triclinic BiPTe$_2$S$_4$ [P1, triclinic]
functional: GGA-PBEsol
E$_f$: -0.09 eV per atom